Simulation summary

According to ωB97X-D3(BJ), BCl3 + SiH4 → BCl2SiH3 + HCl (silylation, gas phase) has an entropy of reaction at 298 K and 1 bar of 24.0 J/(mol K).
According to ωB97X-D3(BJ), the homogeneous gas-phase protolytic reaction between MoO2Cl2 and HBr producing MoO2BrCl and HCl has an entropy of reaction at 298 K and 1 bar of 4.8 J/(mol K) and a zero-point energy difference (products minus reactants) of 0.7 kJ/mol.
According to ωB97X-D3(BJ), the gas-phase ligand exchange MoH2Cl3 + AlH3 → MoH3Cl2 + AlH2Cl has an entropy of reaction at 298 K and 1 bar of 2.3 J/(mol K) and a zero-point energy difference (products minus reactants) of 7.5 kJ/mol.
According to ωB97X-D3(BJ), the gas-phase protolysis Pt(CH3)2CpCl + HCl → Pt(CH3)CpCl2 + CH4 has an entropy of reaction at 298 K and 1 bar of -8.6 J/(mol K) and a zero-point energy difference (products minus reactants) of 6.3 kJ/mol.
At the ωB97X-D3(BJ) level, the homogeneous gas-phase protolytic reaction between HfF4 and CH3SH producing Hf(CH3S)F3 and HF shows an entropy of reaction at 298 K and 1 bar of -4.0 J/(mol K) and a zero-point energy difference (products minus reactants) of 0.3 kJ/mol.
According to ωB97X-D3(BJ), the homogeneous gas-phase protolytic reaction between CrO2Cl2 and H2O2 producing CrO2(OOH)Cl and HCl has an entropy of reaction at 298 K and 1 bar of -11.1 J/(mol K) and a zero-point energy difference (products minus reactants) of -9.6 kJ/mol.
According to ωB97X-D3(BJ), the protolysis reaction ZrCl4(g) + (CH3)3CNH2(g) → Zr((CH3)3CNH)Cl3(g) + HCl(g) has an entropy of reaction at 298 K and 1 bar of -11.3 J/(mol K) and a zero-point energy difference (products minus reactants) of -14.0 kJ/mol.
At the ωB97X-D3(BJ) level, the exchange reaction BBr3(g) + SiCl4(g) → BBr2Cl(g) + SiBrCl3(g) shows an entropy of reaction at 298 K and 1 bar of 20.7 J/(mol K) and a zero-point energy difference (products minus reactants) of 0.1 kJ/mol.
According to ωB97X-D3(BJ), the gas-phase abstraction Mo((CH3)3CN)2Cl2 + SiCl3 → Mo((CH3)3CN)2Cl + SiCl4 has an entropy of reaction at 298 K and 1 bar of -5.3 J/(mol K) and a zero-point energy difference (products minus reactants) of 0.6 kJ/mol.
At the ωB97X-D3(BJ) level, the gas-phase ligand exchange Ru(CH2CHCH2)2(cod) + Al(CH3)3 → Ru(CH2CHCH2)(CH3)(cod) + Al(CH2CHCH2)(CH3)2 (cod: 1,5-cyclooctadiene) shows an entropy of reaction at 298 K and 1 bar of 33.8 J/(mol K) and a zero-point energy difference (products minus reactants) of -4.6 kJ/mol.
At the ωB97X-D3(BJ) level, the homogeneous gas-phase protolytic reaction between InF3 and CH3CH2OH producing In(CH3CH2O)F2 and HF shows an entropy of reaction at 298 K and 1 bar of -10.9 J/(mol K) and a zero-point energy difference (products minus reactants) of -6.2 kJ/mol.
According to ωB97X-D3(BJ), gas-phase abstraction from Sn(CH3)4 by CF3 to form Sn(CH2)(CH3)3 and CHF3 has an entropy of reaction at 298 K and 1 bar of 29.4 J/(mol K) and a zero-point energy difference (products minus reactants) of -1.7 kJ/mol.